[PBEsol] Pt3Cu4 [R3m], at 6 GPa: density of states within about 0.2 eV of the Fermi energy = 0.484 states/eV per atom